InSe₃Si (P3̄1m, no. 162), (101̄2) surface, Se-terminated, with Se, InSi, Se and Se beneath, from the bulk band edges
functional: DFT-HSE06
IP: 6.3 eV

Rb₂S₄W (Pnma, no. 62), (100) surface, RbS₂-terminated, with S, a half layer of W and Rb beneath, from the bulk band edges
functional: DFT-HSE06
IP: 6.2 eV

In₂O₅Ti (Pnma, no. 62), (100) surface, O-terminated, with In, O, O and InTi beneath, from the bulk band edges
functional: DFT-r2SCAN
IP: 7.3 eV

cubic antiperovskite AuK₃O, (110) surface, terminated by a half layer of K, with KAuO beneath, from the bulk band edges
functional: r2SCAN+rVV10
remark: The ionisation energy lies outside the usual range, so it may be wrong
IP: 1.8 eV

AgBaO₃Y (P2₁/m, no. 11), (011) surface, Ba-terminated, with O and AgO beneath, from the bulk band edges
functional: DFT-HSE06
IP: 4.0 eV

Mn₂O₄Zn (I4₁/amd, no. 141), (110) surface, terminated by a half layer of Zn, with 2 O beneath, from the bulk band edges
functional: r2SCAN+U
IP: 5.0 eV

zircon-type HfO₄Si, (101) surface, Hf-terminated, with 2 O beneath, from the bulk band edges
functional: DFT-HSE06
IP: 7.2 eV

Fe₇O₂₄P₆ (P1̄, no. 2), (001) surface, O-terminated, with FeO beneath, from the bulk band edges
functional: r2SCAN+U
IP: 5.8 eV

AlNbO₄ (P2/c, no. 13), (111) surface, O-terminated, with O and O beneath, from the bulk band edges
functional: DFT-r2SCAN
IP: 7.7 eV

Ruddlesden–Popper Ba₃O₇Sn₂, (001) surface, O-terminated, with Ba beneath, from the bulk band edges
functional: DFT-HSE06
IP: 4.8 eV

patronite VS4 (C2/c), (010) surface, ending in S over 2 S, from the bulk band edges
functional: r2SCAN+rVV10
IP: 5.0 eV

SiSeS (P21/c), (100) surface, ending in Se over S, from the bulk band edges
functional: DFT-HSE06
IP: 6.8 eV

F₆GaMo (R3̄, no. 148), (101̄4) surface, F-terminated, with F and GaMoF₂ beneath, from the bulk band edges
functional: DFT-HSE06
IP: 8.1 eV

BaBiLaO₆Sr (P1̄, no. 2), (001) surface, terminated by 2 O, with LaBi beneath, from the bulk band edges
functional: DFT-r2SCAN
IP: 5.4 eV

CuMg₅O₆ (C2/m, no. 12), (101̄) surface, O-terminated, with CuMg₅O₄ beneath, from the bulk band edges
functional: DFT-r2SCAN
IP: 4.4 eV

BiMnO₅P (P2₁/c, no. 14), (101̄) surface, O-terminated, with O, O and BiMn beneath, from the bulk band edges
functional: DFT-HSE06
IP: 6.2 eV